DFT results

Q: What does r²SCAN give for the 60 Zn atoms in amorphous oxide of Ga and Zn in the atomic ratio 1:5 (quenched structure 7, no defects) (remark: such values missed their lab check; a learned potential made the glass)?
A: The average absolute nuclear quadrupole coupling constant C_Q of ⁶⁷Zn across all sites is 22.0 MHz, the magnitude of the ⁶⁷Zn quadrupole coupling constant C_Q averaged over the 53 atoms with 4 O nearest neighbors is 21.0 MHz and the magnitude of the ⁶⁷Zn quadrupole coupling constant C_Q averaged over the 5 atoms with 5 O nearest neighbors is 21.1 MHz.

Task: estimate the HSE06 on r²SCAN geometries result for the 42 Zn atoms in a-InGaZnO (In:Ga:Zn = 1:3:6) (quenched structure 8, no defects) (remark: such values missed their lab check; a learned potential made the glass).
Answer: average absolute nuclear quadrupole coupling constant C_Q of ⁶⁷Zn across all sites 24.3 MHz, magnitude of the ⁶⁷Zn quadrupole coupling constant C_Q averaged over the 3 atoms with 3 O nearest neighbors 54.7 MHz, magnitude of the ⁶⁷Zn quadrupole coupling constant C_Q averaged over the 36 atoms with 4 O nearest neighbors 22.0 MHz and magnitude of the ⁶⁷Zn quadrupole coupling constant C_Q averaged over the 3 atoms with 5 O nearest neighbors 21.7 MHz